r2SCAN+rVV10 gives a surface Al atom (bonded to 3 N, and to O of the adsorbate; 0.1 Å above the adsorbate-free surface's top heavy atom; one of 2 alike) beside reacted H2O2 (split into O2 (on Al) and 2 × H (on N)) on bare AlN(10-10) surface (coverage 1.08 per nm²) (remark: other products may be lower) a minimum bond distance r$_{min}$(Al–N) of 1.86 Å, a d$_{max}$(Al–N) of 1.93 Å and an Al–O bond length to the adsorbate of 1.77 Å.